{"compound": "a-InGaZnO4 at a low density of 5.24 g/cm³", "system": "O atom (bonded to 1 In, 2 Ga and 1 Zn; 3.46 Å from the defect) at interstitial H (charge -1; as H on metal; nearest metals Ga at 1.6 Å, Zn at 1.7 Å, In at 3.3 Å, Ga at 3.4 Å and In at 3.4 Å)", "method": "DFT (r2SCAN)", "remark": "not checked against measurements; a learned potential made the glass; usually not the lowest form at this charge; without the cell's charged background, about 0.2 eV higher per unit of positive charge; with the core hole its sign may differ", "initial-state O 1s binding-energy shift (relative to its element's mean in the defect-free film) [eV]": 0.98, "initial-state O 1s binding-energy shift (relative to the same atom without the defect) [eV]": 0.11}